formula  space group  case  method  remark  result
brownmillerite-type Sr₂In₂O₅  -  -  GGA-PBEsol  doubtful  reciprocal of the direction-averaged inverse hole effective mass 0.748 m₀
Ir2Al3  P63/mmc  at 6 GPa  r²SCAN  doubtful  c 12.81 Å
RhLi₇  Fm3̄m  +2.25% shear, axes [001] and [110]  SCAN+rVV10  -  density of states within about 0.2 eV of the Fermi energy 0.377 states/eV per atom; ΔE vs. the undeformed cell 1.379 meV atom⁻¹; stress in shear 0.479 GPa
Cd₃SnSSe₃  Cm  lattice fixed to that of Pb₃SnSSe₃  HSE06  -  computed smallest valence-to-conduction band gap at the same k-point 1.368 eV